DFT results

Q: What does r²SCAN give for Ga4BeNiNa2As3 (R3m) (spin-orbit: if heavy)?
A: The resistivity at 300 K of a square wire 8 nm wide in r2SCAN, with any correction for spin-orbit coupling is 32.5 μΩ cm.

Task: estimate the GGA-PBEsol result for In3O (P-3m1).
Answer: logarithmic mean energy of the phonons that couple 5.6 meV, London penetration depth without defects 44 nm, coherence length without defects 107 nm, spread of the superconducting gap over the Fermi surface 41 % and product of λ and the phonons' mean square energy 110 meV²